Computed values

* Cu5Sn in F-43m: r2SCAN shear modulus 35 GPa, Young's modulus 95 GPa